Task: estimate the LDA result for CsScCdF$_{6}$ [P312].
Answer: ΔH$_{f}$ -3.30 eV per atom

Task: estimate the optB88-vdW result for Ti$_{4}$MoS$_{5}$Se$_{5}$ [P3m1] (remark: doubtful: it includes the strain energy of another functional's geometry).
Answer: ΔH$_{f}$ -1.19 eV per atom